Calculated properties

According to PBE+D3(BJ), a (110)-oriented surface of rock-salt lithium chloride (9.0 Å film) has an ionization energy of 6.6 eV.
According to HSE06@PBE, an isolated sheet of yttrium(III) chloride (YCl3) (C2/m, #12) (2 layers) has an ionization energy of 9.3 eV.
At the PBEsol level, a (11-20)-oriented surface of GeSiCSn (R3m, #160) (3.7 Å film) shows an ionization energy of 5.0 eV.
At the PBEsol level, the (11-20) surface of CdZnS2 (R3m) (5.9 Å film) shows an ionization energy of 6.1 eV.
According to PBE+D3(BJ), an isolated sheet of In2SeS (P3m1, #156) (1 layer) (remark: doubtful) has an ionization energy of 6.3 eV.
At the r2SCAN level, a (10-11)-oriented surface of T2-MgAl2C2 (P-3m1, #164) (5.2 Å film) shows an ionization energy of 3.7 eV.
At the LAK level, a sheet of W2MoS4Se2 shows an ionization energy of 5.8 eV.
According to RPBE+D3, a (11-20)-oriented surface of MgCdSTe (R3m, #160) (4.3 Å film) has an ionization energy of 5.9 eV.